DFT results

Sr2YBiSe5 [C2/m], no spin by r2SCAN meta-GGA => E_form -1.76 eV per atom
alpha-phosphorus(V) nitride [C2/c], spin polarisation off by r2SCAN+rVV10 => E_form -0.46 eV per atom; vs measured: P3N5 (phase not stated): formation enthalpy = -71.4 kcal/mol, or -0.387 eV/atom (298 K)
NiFe2SiO6 [P-1] by r2SCAN+U => E_form -2.01 eV per atom
NiCr₂ZrO₆ [R3] by r2SCAN+U => E_form -2.51 eV per atom
As4Se3S3 [P31m] by optB86b-vdW => E_form -0.10 eV per atom
AgMg₂InTe₄ [I4̄] by r2SCAN+rVV10 => E_form -0.67 eV per atom
Mo7C2 [Pmn21] by r2SCAN meta-GGA => E_form -0.06 eV per atom
barium titanium trisulfide (BaTiS₃) [Pnma] by r2SCAN+rVV10 => E_form -1.94 eV per atom
LiSnBr₃ [R3c] by r2SCAN+rVV10 => E_form -1.17 eV per atom
SiAs₂Se₇ [P1] by r2SCAN+rVV10 => E_form -0.20 eV per atom
dialuminum triselenide (Al₂Se₃) [Pmmn], spin polarisation off by r2SCAN+rVV10 => E_form -0.97 eV per atom; vs measured: Al2Se3 (phase not stated): formation enthalpy = -135 kcal/mol, or -1.17 eV/atom (298 K)
SrCaTiGeO₆ [Pc] by r2SCAN meta-GGA => E_form -2.97 eV per atom
Cd₄BeO₅ [P1] by r2SCAN meta-GGA => E_form -1.45 eV per atom
WFe₂CoP₂ [Pmn2₁] by revTPSS => E_form -0.51 eV per atom
CeMnFeB₆ [Imm2], spin polarisation off by r2SCAN meta-GGA => E_form -0.49 eV per atom
Bi₂RuO₇ [P2₁] by r2SCAN+rVV10 => E_form -1.05 eV per atom
WFeBi₂ [P3̄m1] by r2SCAN+rVV10 => E_form 0.07 eV per atom
Ti₄O₃N₂ [C2/m] by r2SCAN meta-GGA => E_form -2.62 eV per atom
beryllium monoxide (BeO) [I4₁md] by r2SCAN meta-GGA => E_form -2.62 eV per atom; vs measured: BeO (wurtzite, P63mc): formation enthalpy = -609.6 kJ/mol (298 K)
SnTeSe [P2₁/m] by rev-vdW-DF2 => E_form -0.23 eV per atom
ZnAlPO [P4/nmm] by r2SCAN+rVV10 => E_form -1.39 eV per atom
LiFe₂Ga₄ [P4/mmm] by r2SCAN meta-GGA => E_form -0.17 eV per atom
Cu₃ZnO₄ [Fm3̄m] by r2SCAN meta-GGA => E_form -0.71 eV per atom
V₄CuGa₃ [P4̄m2] by r2SCAN meta-GGA => E_form -0.23 eV per atom